Simulation summary

When BaLuFe2O5 (P4/mmm) is calculated with SevenNet-0 (machine-learned potential), the elastic constant C44 is 29.27 GPa, the Poisson's ratio (Hill average) is 0.325, the longitudinal speed of sound in a polycrystal is 4.981 km/s, the transverse speed of sound in a polycrystal is 2.535 km/s and the elastic Debye temperature is 358.2 K.
When LaZn4 (Cmcm) (under +1.8% shear between [001] and [100]) is calculated with DFT-r2SCAN, the mean distance to the nearest neighbour is 2.653 Å, the shortest distance from Zn to its first shell of neighbours is 2.481 Å and the longest distance from Zn to its first shell of neighbours is 3.018 Å.
When SrCaTe4 (P4/nbm) (uniaxially strained by +1.6% along [110]) is calculated with DFT (LDA) (remark: doubtful: the gap is so narrow that the bands may be crossed or inverted), the calculated band gap is 0.02 eV.
We ran DFT-r2SCAN on CrV2MoO6 (R3) (-0.8% biaxial strain in the (0001) plane) (remark: doubtful) and found that its density of states within about 0.2 eV of the Fermi level is 0.637 states/eV per atom, its spin polarisation near the Fermi level is -23.52 % and its largest spin moment on one atom is 2.640 μB.
When silicon(IV) selenide (I4/mcm) is calculated with HSEsol, the mean electron effective mass is 0.75 m_e.
We ran mBJ on double perovskite Ba2YSbO6 and found that its calculated band gap is 5.31 eV.
We ran CHGNet 0.3.0 (machine-learned potential) on Ta6CrMo5 (Immm) ((010) biaxial strain, ε = +3%) and found that its energy relative to the unstrained cell is 12.78 meV/atom and its mean in-plane stress, positive in tension is 3.961 GPa.
When Mg6SSeTe4 (P3m1) is calculated with MS0 (remark: doubtful: it includes the strain energy of another functional's geometry), the formation energy is -1.11 eV/atom.